DFT results

PBEsol on HSE06 geometries predicts that the complex formed by the chromium interstitial and a substitutional carbon atom in c-Si (charge 0, spin 2, about Cs symmetry, nucleus: Si with 3 Si at 2.31 to 2.36 Å and 1 Cr at 2.39 Å, 2.39 Å from the atom with the most spin) has a net spin on the atom (in its Voronoi cell) of -0.023 electrons.
r²SCAN on HSE06 geometries predicts that the complex formed by a carbon-site vacancy and boron incorporated on the carbon sublattice in 4H-SiC (No. 186) (4H polytype, charge 0, spin 1/2, on the quasi-cubic site of C and the quasi-cubic site of C, about C1 symmetry, nucleus: C with 4 Si at 1.85 to 1.89 Å, 1.85 Å from the atom with the most spin) has a net spin on the atom (in its Voronoi cell) of 0.038 electrons.
DD-PBE0 on HSE06 geometries gives the complex formed by phosphorus incorporated on the silicon sublattice and boron incorporated on the silicon sublattice in α-quartz SiO2 (charge +1, spin 1/2, about C1 symmetry, nucleus: Si with 4 O at 1.59 to 1.67 Å, 1.67 Å from the atom with the most spin) a net spin on the atom (in its Voronoi cell) of -0.004 electrons.
PBEsol on HSE06 geometries predicts that the complex formed by the nitrogen interstitial and silicon incorporated on the hafnium sublattice in baddeleyite-type HfO2 (charge 0, spin 1/2, about C1 symmetry, nucleus: Hf with 6 O at 2.03 to 2.21 Å and 1 N at 2.32 Å, 2.32 Å from the atom with the most spin) (remark: this charge is never the stable one) has a net spin on the atom (in its Voronoi cell) of 0.003 electrons.